Simulation summary

At the r²SCAN with the gap of HSE06, with independent particles level, Ca4ZrN4 [P-1] shows a film's extinction coefficient k at 365 nm of 0.37 and a film's refractive index n at 365 nm of 3.03.
According to r²SCAN, with independent particles, Gd1 Rh2 [Fd-3m, No. 227] has a film's extinction coefficient k at 365 nm of 2.94 and a film's refractive index n at 365 nm of 2.29.